Simulation summary

Task: estimate the SevenNet-0 (machine-learned potential) result for chalcopyrite silver gallium selenide (110) [I-42d] (slab thickness = 6.3 Å).
Answer: surface energy 0.25 J/m2

Task: estimate the PBE result for TiNbRu4Al2 [P4/mmm] (remark: doubtful).
Answer: density of states within about 0.4 eV of the Fermi level 0.467 states/eV per atom

Task: estimate the PET-MAD-S 1.6 (machine-learned potential) result for HfZr2N3 (110) [I4/mmm] (slab thickness = 9.1 Å).
Answer: surface energy 1.40 J/m2

Task: estimate the PET-OMat-S (machine-learned potential) result for the (11-20) surface of GaAlP2 [P3m1] (3.9 Å film).
Answer: surface energy 0.62 J/m2

Task: estimate the PBE result for B27 titanium monosilicide (001) (slab thickness = 10.0 Å).
Answer: surface energy 2.42 J/m2

Task: estimate the PBE result for wurtzite cadmium sulfide (11-20) [P63mc] (slab thickness = 8.3 Å) (remark: doubtful: it includes the strain energy of another functional's geometry).
Answer: surface energy 0.32 J/m2

Task: estimate the HSEsol result for a (100) thin film of titanium dioxide (TiO2) (roughly 9 angstroms thick).
Answer: ionization energy 8.82 eV

Task: estimate the PBE0@PBE result for InAlO3 [C2/m].
Answer: theoretical band gap 5.03 eV

Task: estimate the PET-OMat-S+D3(BJ) (machine-learned potential) result for a neutral Sc-on-In antisite in YSc2InN4 [I-4m2] (32-atom cell, from the pure elements).
Answer: formation energy -4.54 eV

Q: What does RPBE give for a (10-10) film of CdSe (about 15 Å thick, with S for the outermost Se)?
A: The ionization energy is 5.69 eV.

Task: estimate the MACE-MPA-0 (machine-learned potential) result for ordered GaP0.2As0.8 [R3m].
Answer: lowest optical phonon at the zone centre (negative if imaginary) 44.68 cm⁻¹

Q: What does PET-MAD-S 1.6 (machine-learned potential) give for anti-K2NiF4-type Ca4As2O (100) (slab thickness = 9.0 Å)?
A: The surface energy is 0.96 J/m2.

Q: What does r2SCAN give for tetragonal stannous fluoride (001) (slab thickness = 6.1 Å) (remark: doubtful: it includes the strain energy of another functional's geometry)?
A: The surface energy is 0.48 J/m2.

Task: estimate the SevenNet-l3i5 (machine-learned potential) result for ordered Cd0.5Zn0.5Te [P3m1].
Answer: volume 33.0 Å³/atom

Q: What does LDA give for Ge2Si [Cm]?
A: The theoretical widest gap near the Fermi level is 0.548 eV and the theoretical gap between filled and empty levels is 0.548 eV.

Q: What does PBE give for a (100) thin film of CoNiSi4 (~8 Å thick ({110} of the parent cubic lattice))?
A: The density of states within about 0.2 eV of the Fermi level is 0.408 states/eV per atom.

Task: estimate the PET-OMat-S (machine-learned potential) result for CdAgZn2 [Fm-3m].
Answer: volume 17.2 Å³/atom

Task: estimate the PBE result for Cu2Sb-type manganese aluminum germanide (100) (slab thickness = 9.7 Å).
Answer: mean distance to the nearest neighbour 2.509 Å, distance between the film's outermost nuclei 8.121 Å and shortest distance between two atoms 2.469 Å

Task: estimate the RPBE result for a (111) thin film of AuBi2 (roughly 8 angstroms thick).
Answer: theoretical band gap 0.00 eV

Q: What does PBE give for bcc iron (110) (slab thickness = 5.9 Å)?
A: The net magnetic moment is 2.52 μB/atom.

Q: What does r2SCAN give for Zr-site Y in ordered Hf0.5Zr0.5O2 [I41/a] (on 1 of 4 sublattice sites)?
A: The net spin moment of the cell is 1 μB and the largest spin moment on one atom is 0.121 μB.

Q: What does AM05 give for layered alpha-lithium aluminate (11-20) (slab thickness = 14.0 Å) (remark: doubtful)?
A: The electron affinity is 2.83 eV.

Q: What does AM05 give for Fe2Co (010) [Fmmm] (slab thickness = 9.9 Å)?
A: The theoretical band gap is 0.00 eV.

Q: What does PBE give for B20 manganese monosilicide (001) [P213] (slab thickness = 6.8 Å)?
A: The density of states within about 0.2 eV of the Fermi level is 0.598 states/eV per atom, the spin polarisation near the Fermi level is -33.02 % and the largest spin moment on one atom is 2.729 μB.